DFT results

compound & system & method & remark & static dielectric constant in the c-plane, strain-clamped & static dielectric constant parallel to c at constant strain, ε∥^S \\
\hline
Ca/Zr co-substituted wurtzite AlN with cation-site fractions of 16.7% Ca and 16.7% Zr & (0001) thin film under 0% biaxial strain, one quasirandom Al₃₂Ca₈Zr₈N₄₈ supercell & PBEsol & not checked against measurements & 10.85 & 14.15 \\
wurtzite AlN:Hf with 6.25% cation-site substitution and 2.08% of cation sites vacant for charge compensation & (0001) thin film under +3% biaxial strain, one quasirandom Al₄₄Hf₃N₄₈ supercell & PBEsol & not checked against measurements & 9.28 & 12.05 \\
wurtzite ZnO containing 25 at.% magnesium relative to total cations & fully relaxed, single Zn₃₆Mg₁₂O₄₈ SQS & PBEsol & not checked against measurements & 8.38 & 9.39 \\
wurtzite AlN containing 8.33 at.% lutetium relative to total cations & (0001) thin film under -2% biaxial strain, one quasirandom Al₄₄Lu₄N₄₈ supercell & LDA & not checked against measurements & 8.27 & 9.79 \\
Ca/Si co-substituted wurtzite Al₀.₇₅Sc₀.₂₅N with cation-site fractions of 2.08% Ca and 2.08% Si & fully relaxed, single Al₃₄Sc₁₂SiCaN₄₈ SQS & r²SCAN+rVV10 & - & 9.18 & 12.03 \\
Be/Ti co-substituted wurtzite AlN with cation-site fractions of 8.33% Be and 8.33% Ti & fully relaxed, single Al₄₀Be₄Ti₄N₄₈ SQS & r²SCAN & - & 8.90 & 11.53 \\
wurtzite GaN containing 25 at.% erbium relative to total cations & fully relaxed, single Ga₃₆Er₁₂N₄₈ SQS & r²SCAN & not checked against measurements & 10.76 & 13.05 \\
hexagonal wurtzite AlN with a cation-site Ca fraction of 2.08% and an anion-site O fraction of 2.08% & fully relaxed, single Al₄₇CaN₄₇O SQS & r²SCAN+rVV10 & - & 7.81 & 9.32 \\
wurtzite GaN containing 33.3 at.% lanthanum relative to total cations & (0001) thin film under -3% biaxial strain, one quasirandom Ga₃₂La₁₆N₄₈ supercell & r²SCAN+rVV10 & not checked against measurements & 17.09 & 20.14 \\
Na/Al co-substituted wurtzite ZnO with cation-site fractions of 16.7% Na and 16.7% Al & fully relaxed, single Zn₃₂Na₈Al₈O₄₈ SQS & HSE06 & not checked against measurements & 8.10 & 8.99 \\
hexagonal wurtzite Al₀.₇₅Sc₀.₂₅N with a cation-site Ca fraction of 4.17% and an anion-site O fraction of 4.17% & fully relaxed, single Al₃₄Sc₁₂Ca₂N₄₆O₂ SQS & HSE06 & - & 8.98 & 12.33 \\
wurtzite AlN containing 8.33 at.% yttrium relative to total cations & fully relaxed, single Al₄₄Y₄N₄₈ SQS & LDA & - & 8.77 & 10.69 \\
Mg/W co-substituted wurtzite GaN with cation-site fractions of 6.25% Mg and 2.08% W & fully relaxed, single Ga₄₄Mg₃WN₄₈ SQS & HSE06 & not checked against measurements & 9.67 & 11.03 \\
wurtzite AlN & (0001) film at 0% biaxial strain & PBEsol & not checked against measurements & 8.24 & 9.80 \\
wurtzite Ga₀.₇₅Sc₀.₂₅N containing 2.08 at.% lutetium relative to total cations & fully relaxed, single Ga₃₅Sc₁₂LuN₄₈ SQS & PBEsol & not checked against measurements & 11.05 & 13.39 \\
Li/Ti co-substituted wurtzite GaN with cation-site fractions of 12.5% Li and 25% Ti & fully relaxed, single Ga₃₀Ti₁₂Li₆N₄₈ SQS & LDA & not checked against measurements & 11.91 & 16.62 \\
Zn/Ta co-substituted wurtzite AlN with cation-site fractions of 4.17% Zn and 2.08% Ta & fully relaxed, single Al₄₅Zn₂TaN₄₈ SQS & r²SCAN+rVV10 & - & 8.08 & 9.68 \\
wurtzite AlN with substitutional Be on 6.25% of cations, charge-compensated by N vacancies on 2.08% of the N sublattice & fully relaxed, single Al₄₅Be₃N₄₇ SQS & LDA & - & 8.25 & 9.76 \\
wurtzite AlN with B on 16.7% of the cation sites, with the dopants filling whole columns along c & stress-free, Al40B8N48 cell & r²SCAN+rVV10 & - & 8.43 & 9.72 \\
wurtzite AlN with B on 16.7% of the cation sites & stress-free, one quasi-random Al40B8N48 cell & HSE06 & - & 8.45 & 9.84 \\
wurtzite Al₀.₆₇Sc₀.₃₃N containing 4.17 at.% indium relative to total cations & fully relaxed, single Al₃₀Sc₁₆In₂N₄₈ SQS & r²SCAN & - & 9.60 & 12.99 \\
wurtzite Al₀.₇₅Sc₀.₂₅N doped with O (6.25% of anion sites), charge-compensated by cation vacancies (2.08% of cation sites) & (0001) thin film under +1% biaxial strain, one quasirandom Al₃₅Sc₁₂N₄₅O₃ supercell & r²SCAN & not checked against measurements & 9.04 & 11.96 \\
wurtzite AlN with Zn on 8.33% of the cation sites and Ti on 8.33% of the cation sites & (0001) film at +3% biaxial strain, one quasi-random Al40Zn4Ti4N48 cell & r²SCAN+rVV10 & not checked against measurements & 9.39 & 12.84 \\
wurtzite Al₀.₇₅Sc₀.₂₅N containing 16.7 at.% gallium relative to total cations & (0001) thin film under 0% biaxial strain, one quasirandom Al₂₈Sc₁₂Ga₈N₄₈ supercell & LDA & not checked against measurements & 9.68 & 12.48 \\
wurtzite AlN containing 8.33 at.% lanthanum relative to total cations & (0001) thin film under +1% biaxial strain, one quasirandom Al₄₄La₄N₄₈ supercell & r²SCAN & not checked against measurements & 9.65 & 11.56 \\
wurtzite Ga₀.₇₅Sc₀.₂₅N containing 8.33 at.% aluminum relative to total cations & fully relaxed, single Ga₃₂Sc₁₂Al₄N₄₈ SQS & LDA & not checked against measurements & 10.51 & 12.79 \\
wurtzite AlN with Nd on 8.33% of the cation sites & stress-free, one quasi-random Al44Nd4N48 cell & HSE06 & - & 8.80 & 10.57 \\
wurtzite Al₀.₆₇Sc₀.₃₃N containing 2.08 at.% lutetium relative to total cations & fully relaxed, single Al₃₁Sc₁₆LuN₄₈ SQS & r²SCAN & - & 9.55 & 13.00 \\
wurtzite AlN with In on 33.3% of the cation sites & stress-free, one quasi-random Al32In16N48 cell & r²SCAN+rVV10 & - & 9.09 & 10.43 \\
Mg/Ti co-substituted wurtzite AlN with cation-site fractions of 25% Mg and 25% Ti & fully relaxed, single Al₂₄Mg₁₂Ti₁₂N₄₈ SQS & LDA & - & 10.30 & 13.25 \\
wurtzite ZnO containing 25 at.% calcium relative to total cations & (0001) thin film under -3% biaxial strain, one quasirandom Zn₃₆Ca₁₂O₄₈ supercell & PBEsol & not checked against measurements & 8.84 & 9.79 \\
wurtzite-type Al₀.₇₅Sc₀.₂₅N with charge-balanced vacancy concentrations of 2.08% on the cation sublattice and 2.08% on the N sublattice & fully relaxed, single Al₃₅Sc₁₂N₄₇ SQS & LDA & - & 9.56 & 13.86 \\